[r2SCAN+rVV10] film of Fm-3m Rh(110) on Pnma TiSi(001), fit 2: interfacial work of separation = 4.67 J/m^2, shortest film–substrate distance = 2.19 angstrom, contact potential difference Φ(Rh) − Φ(TiSi) = 0.753 eV
[r2SCAN+rVV10 with HSE06 band edges] Cmcm Y3Ge4(001)/Pnma Sr2Si(001) Schottky contact (remark: this method failed a lab check: a barrier's change between two metals on one substrate): n-type barrier height = 0.534 eV, p-type barrier height = 0.258 eV
[r2SCAN+rVV10 with HSE06 band edges] Ccce AuSn4(010)/Fm-3m MgO(100) Schottky contact (remark: this method failed a lab check: a barrier's change between two metals on one substrate): n-type barrier height = 4.16 eV, p-type barrier height = 2.53 eV
[r2SCAN+rVV10 with HSE06 band edges] Pnma PtSi(100)/P63mc GaN(10-10) Schottky contact (remark: this method failed a lab check: a barrier's change between two metals on one substrate): n-type barrier height = 1.30 eV, p-type barrier height = 1.90 eV [lab value: PtSi on GaN: Schottky barrier for electrons = 0.8 eV (approximate value)]
[r2SCAN+rVV10] film of Pnma LaYO3(100) on Fd-3m CoCr2O4(110): interfacial work of separation = 2.62 J/m^2, shortest film–substrate distance = 1.91 angstrom, interface dipole potential = -1.81 eV
[r2SCAN+rVV10] film of P63/mmc MoSe2(0001) on C2/c BiO2(100): interfacial work of separation = 0.253 J/m^2, shortest film–substrate distance = 3.41 angstrom, interface dipole potential = 0.0337 eV
[r2SCAN+rVV10] Ni(111)/CuAlO2(01−12) stack (remark: this method failed a lab check: a work of adhesion's change between two substrates): interfacial work of separation = 1.47 J/m^2, W_adh (upper limit 2 × metal surface energy) = 1.47 J/m^2, Young contact angle θY = 114 degrees
[r2SCAN+rVV10] film of I4/mmm MoSi2(001) on R-3c GaF3(01-12): shortest film–substrate distance = 1.71 angstrom, interface dipole potential = -2.36 eV